Simulation summary

compound & case & theory & remark & ⁷¹Ga QCC (C_Q) [MHz] \\
\hline
underdense amorphous InGaZnO₄ of density 5.53 g/cm³ & Ga atom (bonded to 4 O; 3.92 Å from the defect) at interstitial H (charge +1; as a hydroxyl; nearest metals Ga at 2.4 Å, Ga at 2.5 Å, In at 2.7 Å, Ga at 2.8 Å and In at 3.5 Å) & HSE06 on r²SCAN geometries & such values missed their lab check; a learned potential made the glass & -22.3 \\